Compound; Symmetry; System; Functional; Remark; Result
tetragonal Ga2GeTe; I-42d, #122; -; DFT (PBEsol); -; V/N 26 Å³/atom
tetragonal MgHg2WN4; I-42m, #121; -; PET-MAD-S 1.6 (machine-learned potential); -; formation energy from the elements 0.0 eV per atom
rhombohedral ordered Mg0.25Cd0.75S; R3m, #160; -3% biaxial strain parallel to (10-10); mBEEF; -; V/N 24 Å³/atom
calcite-type ZnCO3; -; -3% biaxial strain parallel to (11-20); r2SCAN meta-GGA; -; ε⊥ (normal to the (11-20) plane) 2.466 %
rhombohedral ordered Sn0.5Ge0.5S0.25Se0.75; R3m, #160; -; r2SCAN meta-GGA; without LO-TO splitting; ω_max(Γ) 242 cm-1
cubic VIr3; Pm-3m, #221; -; vdW-DF3-opt2; -; formation energy from the elements -0.5 eV per atom
tetragonal YIrCoSi2; I-4m2, #119; fixed CaIrCoSi2 cell; DFT (PBEsol); -; electrical resistivity at 300 K 19 μΩ·cm
ZnGa2GeN4; I-42m; +3% biaxial strain in the (001) plane; DFT (PBEsol); -; "strain energy per atom 14.26 meV/atom; mean in-plane normal stress in the tension-positive convention 6.632 GPa"